We ran r2SCAN+rVV10 on interstitial N (Nᵢ) in rhombohedral bismuth telluride in R-3m and found that its nearest-neighbor N-Te distance (charge state 0) is 2.00 angstrom and its nearest-neighbor N-Te distance (charge state -1) is 2.06 angstrom.